Computed values

HSE06+D3 gives a free-standing 2D crystal of TaSe₂H (space group R3m, #160) (3 layers) a calculated band gap of 2.53 eV.